First-principles data

CdCs2S2O6 (space group R-3m) | MACE-MPA-0+D3(BJ) (machine-learned potential) (remark: without LO-TO splitting) | maximum zone-center phonon frequency (no LO-TO splitting) 847 cm-1